Simulation summary

Formula, Symmetry, System, Functional, Mean in-plane tensile surface stress [N/m]
HoCu4In, F-43m, "(100) surface, ending in half a plane of Ho over 2 Cu", r²SCAN, 1.2
D019 Mn3Ge, -, "(0001) slab, top layer Mn3Ge, then Mn3Ge", r²SCAN, 0.5
Au2InGa2, P63/mmc, "(10-11) slab, top layer Ga, then InGa", r²SCAN, 0.0
Ba6Bi3O2, I4/mmm, "(001) slab, top layer Ba, then Bi", r2SCAN+rVV10, 0.2
Y3In5, Cmcm, "(111) slab, top layer In, then In and Y", r²SCAN, 1.2
Sr2Cu2O5, Pbam, "(010) surface, ending in O over Sr", r²SCAN, -0.7
NbS3-I, P-1, "(10-2) surface, ending in S over half a plane of S, S, S, half a plane of Nb, S, S, S, half a plane of S and S", r2SCAN+rVV10, 0.5
In2SbP, P-4m2, "(112) slab, top layer In, then SbP", r2SCAN+rVV10, 0.6